Calculated properties

cubic HOY (space group F-43m, No. 216) | r2SCAN+D3(BJ) | highest Gamma-point phonon wavenumber of the calculated cell: 1103 cm-1
NiSi2V2 (space group Immm, No. 71) | DFT-r2SCAN | D(E) averaged from about 0.2 eV below to about 0.2 eV above EF: 0.450 states/eV per atom
Ti2NbAu (space group P4/mmm) | DFT-HSE06 | incompressibility: 151 GPa
ordered BaSi0.5Ge0.5O3 (space group Fm-3m, No. 225) | DFT-r2SCAN | birefringence Δn (ne − no): 0.000
Hf2GaPb3 (space group P-4m2), at 3 GPa | DFT-r2SCAN | lattice constant a: 4.057 Å | lattice parameter c: 8.419 Å | crystallographic density Dx: 12.56 g cm⁻³ | avg. NN distance rNN: 2.926 Å | mean first-shell distance at the Pb site: 3.176 Å
Al4NiPdY2 (space group Amm2, No. 38) | DFT-r2SCAN | λe-ph: 0.284 | conduction-electron mean free path at room temperature: 8.315 nm
CsRb5Au2Br4 (space group C2/m) | evGW@r2SCAN | computed energy gap: 6.00 eV
CHfNNb (space group I4_1md, No. 109) | PET-MAD-S 1.6 (machine-learned potential) | incompressibility: 230 GPa